Calculated properties

1. Pt-Cu-Zn compound PtCu3Zn (C2/m), (001) surface plane, 16.5 Å thick layer: DFT (PBEsol) work function 4.32 eV
2. CuFeSb (copper iron antimonide) (R3m), (11-20) surface plane, 6.1 Å thick layer: SOGGA (remark: doubtful: it includes the strain energy of another functional's geometry) surface energy σ 1.08 J/m²
3. Sn3GeO8 (C222), In atom occupying a Sn lattice site (site 2 of 2), substitution level 1/9: r2SCAN meta-GGA calculated widest gap in the density of states around E_F 2.127 eV, calculated electronic gap between occupied and empty levels 0.000 eV
4. Pb4STeSe2 (P21/m): HSE12 calculated energy band gap 1.08 eV
5. TlSbO4 (Cmmm): GW (G0W0@r2SCAN) calculated smallest valence-to-conduction band gap at the same k-point 1.029 eV
6. Hf4GeC2Bi (P-6m2), (11-20) surface plane, 5.0 Å thick layer: DFT (PBEsol) work function 3.73 eV
7. Sr-Zn-In compound Sr2ZnIn2 (C2/m): HISS near-Fermi-level density of states (DOS, window half-width ≈ 0.4 eV) 0.535 states/eV per atom
8. Co-Pt-In compound CoPt6In (Pmmm): DFT (PBEsol) lattice parameter a 3.911 Å, b-axis lattice constant 3.913 Å, c 7.855 Å
9. WSnS4 (tungsten tin sulfide) (Cm), Ta atom occupying a W lattice site, substitution level 1/6: SCAN+rVV10 near-Fermi-level density of states (DOS, window half-width ≈ 0.4 eV) 0.315 states/eV per atom
10. YCu6Ge2 (yttrium copper germanide) (P4/mmm), neutral missing Cu atom (14-fold site), 36-atom supercell, elemental reference states: r2SCAN meta-GGA formation energy 0.86 eV
11. Cr-Ni compound CrNi3 (P4/mmm): HISS near-Fermi-level density of states (DOS, window half-width ≈ 0.4 eV) 0.695 states/eV per atom
12. TiCl2 (titanium chloride) (R3m), sheet, 1-layer slab: TASK ionization potential (IP) 4.24 eV